A Sc substitutional on Ti (Sc_Ti) in YTi2Co3 in P4/mmm (1 in 8) was studied in r²SCAN, where its lattice constant a equals 3.097 Å, its lattice constant c equals 9.570 Å, its mean distance from the doped site to its 8 nearest neighbours equals 2.671 Å and its change in volume per atom equals 5.351 %.

A neutral Ga vacancy defect (Vac_Ga) (site 6 of 8) in ordered GaAs0.375Sb0.625 in P1 (32-atom cell, from the pure elements) was studied in HSE (remark: doubtful: it includes the strain energy of another functional's geometry), where its formation energy equals 3.16 eV.

Within GGA-PBEsol, a W substitutional on Cu (W_Cu) in CuAlTe2 in I-42d (1 in 8) is found to have a substitution energy of 4.87 eV.

Within r2SCAN+D3(BJ)-ATM, the neutral Ag self-interstitial (Ag_i) in Ag6Sn5 in C2/c (44-atom cell) is found to have a density of states within about 0.4 eV of the Fermi level of 0.347 states/eV per atom.

The (10-10) facet of layered LiMoO2 in R-3m (4.0 Å film) was studied in HSE, where its calculated band gap equals 0.00 eV.

A neutral Rh vacancy (11-fold site) in Rh3Ga4 in R-3m (28-atom cell, Rh-rich) was studied in SevenNet-0 (machine-learned potential), where its formation energy equals 1.26 eV.

Within GGA-PBEsol, TlCuHfS3 in Cmcm is found to have a volume of 20.4 Å³/atom.

B substituting for C (4-fold site) in Ca3C3Cl2 in Cmcm (8.33% B) was studied in r²SCAN, where its lattice constant a equals 3.807 Å, its lattice constant b equals 13.50 Å, its lattice constant c equals 11.59 Å, its mean distance from the doped site to its 2 nearest neighbours equals 1.435 Å and its change in volume per atom equals 0.733 %.

Within r2SCAN+D3(BJ), a neutral O vacancy defect (Vac_O) (site 4 of 5) in NbTi5O12 in C2/m (36-atom cell, from the pure elements) (remark: doubtful: it includes the strain energy of another functional's geometry) is found to have a formation energy of 5.65 eV.

Within r²SCAN, Zr3PdPt3As4 in Cm is found to have a volume of 20.7 Å³/atom.

Within PBEsol+SOC, a neutral Al vacancy defect (Vac_Al) (site 1 of 3) in In2GaAl3P6 in Pm (24-atom cell) (remark: doubtful: the moment doesn't fit the electron count, so bands are partly filled on this k-mesh) is found to have a net spin moment of the cell of 0.604 μB, a largest spin moment on one atom of 0.182 μB and a largest orbital moment on one atom, in size of 0.001 μB.

Within GGA-PBEsol, a slab cut parallel to the (100) plane of CaCuAl (about 14 Å thick (on the ordered crystal's own axes)) is found to have a work function of 3.93 eV.